Calculated properties

Crystal & System & Method & Result \\
\hline
tetragonal P42/nmc ZrO2 with Y substituting 6.25% of the cation sites and H substituting 3.12% of the anion sites & stress-free, one quasi-random Zr30Y2O62H2 cell & r2SCAN+rVV10 & effective coordination number of Y 7.7; average length of bonds to Y 2.300 Å; effective coordination number of Zr 6.7; average length of bonds to Zr 2.154 Å; effective coordination number of O 3.4; average length of bonds to O 2.162 Å \\
antipolar Pbca phase of HfO2 with Y and Ta substituted on 6.25% and 6.25% of the cation sites, respectively & clamped to the polar phase's (001) plane at +2% biaxial strain, in its own lowest orientation, one quasi-random Hf28Y2Ta2O64 cell & r2SCAN+rVV10 & effective coordination number of Y 6.8; average length of bonds to Y 2.277 Å; effective coordination number of Hf 6.8; average length of bonds to Hf 2.148 Å; effective coordination number of Ta 6.7; average length of bonds to Ta 2.062 Å \\
orthorhombic HfO2 (Pbcn, nonpolar) doped with 3.12 cation% Y and 1.56 anion% H & stress-free, one quasi-random Hf31YO63H cell & r2SCAN+rVV10 & effective coordination number of Y 5.9; average length of bonds to Y 2.220 Å; effective coordination number of Hf 5.8; average length of bonds to Hf 2.080 Å; effective coordination number of O 2.9; average length of bonds to O 2.082 Å \\
polar Pca2₁ phase of ZrO2 with 3.12 cat.% Y and Cl on 1.56% of anion sites & stress-free, one quasi-random Zr31YO63Cl cell & r2SCAN+rVV10 & effective coordination number of Y 6.9; average length of bonds to Y 2.290 Å; effective coordination number of Zr 6.7; average length of bonds to Zr 2.149 Å; effective coordination number of O 3.4; average length of bonds to O 2.150 Å \\